Simulation summary

According to r2SCAN, CsBeBrCl2 in Cc has a volumetric mass density of 3.097 g/cc, a nearest-neighbor distance averaged over all atoms of 2.346 Å, a lattice constant a of 7.424 Å, a b-axis lattice constant of 14.16 Å, a unit-cell edge length c of 5.973 Å and a lattice parameter β (conventional cell) of 90.12 °.